Calculated properties

Task: estimate the r2SCAN result for SbTe5 (P2/m).
Answer: √⟨v_F²⟩ 11.15 10⁵ m/s, plasma frequency along the a axis 6.95 eV, plasma energy along the b direction 7.46 eV, plasma frequency ωp along c 4.38 eV and in-plane ⟨ωp⟩ (r2SCAN) 6.12 eV

Task: estimate the r2SCAN with the gap of HSE06, with independent particles result for Cd2Ta2O7 (Fd-3m).
Answer: imaginary refractive index k of the film at 365 nm 0.00 and refractive index n of the film at 365 nm 2.37

Task: estimate the an optimally tuned hybrid (PBE-based) result for argyrodite-type Ag8SiS6 (Pna2_1).
Answer: optimally tuned short-range exact-exchange fraction 27.6 % and spatial spread of the Wannier orbital on which the hybrid functional is tuned 2.29 Å²

Q: What does HSE06 give for Ga2Al2GeO8 (C2/m)?
A: The net magnetization is 0.0 μ_B/atom.